A-type americium sesquioxide
functional: r²SCAN
average net Bader charge per Am atom: 2.01 e
average net Bader charge per O atom: -1.34 e

Pb$_{5}$ZnGa$_{6}$S$_{15}$ in Ama2
functional: r²SCAN
Pb 6s PDOS per atom integrated over occupied states: 1.9
band center ε_6s − E$_{VBM}$ of occupied Pb states: -6.60 eV
Pb 6p PDOS per atom integrated over occupied states: 1.4
Zn 3d PDOS per atom integrated over occupied states: 10
band center ε_3d − E$_{VBM}$ of occupied Zn states: -5.81 eV
Ga 4s PDOS per atom integrated over occupied states: 1.0